Computed values

Task: estimate the ωB97X-D3(BJ) result for gaseous PbCl3 (name: lead trichloride).
Answer: zero-point vibrational energy (ZPVE) 0.076 eV

Q: What does ωB97X-D3(BJ) give for gaseous SeHCl⁻ (doublet, anion of: chlorohydridoselenium)?
A: The zero-point vibrational energy (ZPVE) is 0.190 eV.

Task: estimate the ωB97X-D3(BJ) result for gaseous C6HF5⁺ (doublet, cation of: pentafluorobenzene).
Answer: zero-point vibrational energy (ZPVE) 1.643 eV

Q: What does ωB97X-D3(BJ) give for gaseous TiCl(NMe2)2⁺ (singlet, cation of: chlorobis(dimethylamido)titanium)?
A: The zero-point vibrational energy (ZPVE) is 4.551 eV.